According to r²SCAN + dilute-defect thermodynamics, an Al-on-Zr antisite defect in Zr4Al3 (P6/mmm) (Wyckoff position 2e (Zr)) (remark: not checked against measurements) has an E_f,eff (low T, stoichiometric composition) of 1.64 eV.

At the r²SCAN + dilute-defect thermodynamics level, an Au-on-Al antisite defect in AuAl (P2_1/m) (2e Al sublattice, 1st-neighbour Au at 2.61 Å, β = 92°) (remark: not checked against measurements) shows an E_f,eff (low T, stoichiometric composition) of 1.04 eV.

According to PBEsol + dilute-defect thermodynamics, an Al-site vacancy in Al6Re (Cmcm) (the 8f Al site) (remark: not checked against measurements) has an E_f,eff (low T, stoichiometric composition) of 1.23 eV.

At the RPBE + dilute-defect thermodynamics level, a Pd-on-Al antisite defect in PdAl (P2_13) (remark: not checked against measurements) shows an E_f,eff (low T, stoichiometric composition) of 1.45 eV.

At the r²SCAN + dilute-defect thermodynamics level, a native Ru interstitial in Ru2Si (Pnma) (displacing one Si atom from its lattice site) (remark: not checked against measurements; may depend on the cell's size) shows an E_f,eff (low T, stoichiometric composition) of 3.62 eV.

At the RPBE + dilute-defect thermodynamics level, a Nb-on-Si antisite defect in NbSi2 (P6_222) (remark: not checked against measurements) shows an E_f,eff (low T, stoichiometric composition) of 3.22 eV.

According to r²SCAN + dilute-defect thermodynamics, an Al-on-Cu antisite defect in CuAl (C2/m) (Cu(4i) site with d_NN = 2.49 Å (to Al), cell angle β = 125°) (remark: not checked against measurements) has an E_f,eff (low T, stoichiometric composition) of 0.55 eV.

At the RPBE + dilute-defect thermodynamics level, a native Si interstitial in TiSi2 (Fddd) (cell axes in order of increasing length a, b, c) (remark: not checked against measurements; a host atom left its site as it relaxed) shows an E_f,eff (low T, stoichiometric composition) of 2.35 eV.